compound, symmetry, system, method, remark, surface formation energy [J m-2]
Y5Bi4S (001), "I4/m, #87", 9.2 Å thick film, r²SCAN+SOC, doubtful: it includes the strain energy of another functional's geometry, 0.51
La2AgCu (100), "Pmn21, #31", 7.0 Å thick film, PBEsol, -, 1.00
RbSbO2 (001), "C2/c, #15", 4.7 Å thick film, r²SCAN+D3(BJ)-ATM, -, 0.36
Pb2CdS3 (100), "Imm2, #44", 6.3 Å thick film, PBEsol, -, 0.62
LaPdGeN (100), "P4/nmm, #129", 7.9 Å thick film, r²SCAN+SOC, -, 1.08
MgScNi (110), "P4/mmm, #123", 9.0 Å thick film, HSE06, doubtful: it includes the strain energy of another functional's geometry, 1.17
Mg4ZnSn3 (110), "P4/mmm, #123", 4.5 Å thick film, HISS, doubtful: it includes the strain energy of another functional's geometry, 0.60
MgAg8In2 (100), "C2/m, #12", 21.5 Å thick film, r2SCAN, -, 0.85
Cs2BaSn2S4 (010), "C2/m, #12", 8.3 Å thick film, LDA, doubtful: it includes the strain energy of another functional's geometry, 0.27
NbNi2 (10-10), "P63/mmc, #194", 8.2 Å thick film, HSE03, doubtful: it includes the strain energy of another functional's geometry, 2.32
Ti2Nb2In (110), "C2/m, #12", 12.7 Å thick film, HSE06, doubtful: it includes the strain energy of another functional's geometry, 2.08
Sc2Co3Ga (10-10), "P63/mmc, #194", 8.6 Å thick film, PET-OMat-S (machine-learned potential), -, 1.75
HfTiTe4 (110), "Imma, #74", 5.5 Å thick film, PBEsol, -, 0.42
Ba2Ag (10-10), "P-3m1, #164", 4.1 Å thick film, PBEsol, -, 0.50
Ag6ZnSn2 (110), "Immm, #71", 5.7 Å thick film, HSE06, doubtful: it includes the strain energy of another functional's geometry, 0.39
zinc peroxide (001), "Pa-3, #205", 7.3 Å thick film, WC, -, 0.93